First-principles data

We ran RPBE on SiH$_{3}$ on bare NiSi(010), Miller indices referred to the Pnma cell with b as the short axis (molecular adsorption, coverage 0.89 nm⁻²) (remark: the thin slab distorts; the surface is metastable, as it has a lower form; at best metastable, as a reacted form is lower in r2SCAN+rVV10) and found that its d$_{min}$(Si_ads-Ni_surf) is 2.36 Å.
When SiH2(NMe2)2 adsorbed on bare NiAl(110) (molecular adsorption, coverage 1.08 nm⁻²) is calculated with r²SCAN+rVV10, the d$_{min}$(Si_ads-Ni_surf) is 2.27 Å, the d$_{min}$(N_ads-Al_surf) is 2.16 Å, the d$_{min}$(H_ads-Ni_surf) is 1.54 Å, the largest change in Si–H bond distance upon adsorption is 0.217 Å, the largest change in Si–N bond distance upon adsorption is 0.111 Å and the largest change in C–N bond distance upon adsorption is 0.029 Å.
We ran r²SCAN+rVV10 on Ni(111) with adsorbed Si$_{2}$H$_{6}$ and no other surface species or termination layer (molecular adsorption, coverage 1.20 nm⁻²) (remark: partly dissociated, with a bond stretched by over 18%; at best metastable, as a reacted form is lower in r2SCAN+rVV10) and found that its d$_{min}$(Si_ads-Ni_surf) is 2.18 Å, its d$_{min}$(H_ads-Ni_surf) is 1.55 Å, its largest Δd(Si-Si) on adsorption is 0.583 Å and its largest change in Si–H bond distance upon adsorption is 0.266 Å.
When SiH$_{4}$* on the Ni-terminated δ-Ni$_{2}$Si(100) surface (axes b < a < c) is calculated with rev-vdW-DF2, the d$_{min}$(Si–Ni), adsorbate Si to surface Ni is 2.35 Å, the d$_{min}$(H–Ni), adsorbate H to surface Ni is 1.52 Å and the longest silicon-hydrogen bond length in the adsorbate is 1.79 Å.